| Formula | System | Method | Remark | Result |
|---|---|---|---|---|
| gaseous C3F8 | name: octafluoropropane | ωB97M-V//ωB97X-D3(BJ) | the ion is at best metastable | carbon 2p character of the attached electron's orbital in the greatly elongated anion 48 %; fluorine 2p character of the attached electron's orbital in the greatly elongated anion 40 %; share of the extra electron's orbital in the much stretched anion that lies outside the free atoms' occupied shells 6 %; root-mean-square radius of the extra electron's orbital in the much stretched anion 1.5 Å |
| gaseous CF3CHFCHF2 | name: 1,1,1,2,3,3-hexafluoropropane | ωB97M-V//ωB97X-D3(BJ) | - | carbon 2p character of the attached electron's orbital in the greatly elongated anion 61 %; fluorine 2p character of the attached electron's orbital in the greatly elongated anion 32 %; root-mean-square radius of the extra electron's orbital in the much stretched anion 1.6 Å |
| gaseous c-C4H2F6 | name: 1,1,2,2,3,3-hexafluorocyclobutane | ωB97M-V//ωB97X-D3(BJ) | the ion is at best metastable | carbon 2p character of the attached electron's orbital in the greatly elongated anion 48 %; fluorine 2p character of the attached electron's orbital in the greatly elongated anion 38 %; share of the extra electron's orbital in the much stretched anion that lies outside the free atoms' occupied shells 6 %; root-mean-square radius of the extra electron's orbital in the much stretched anion 1.6 Å |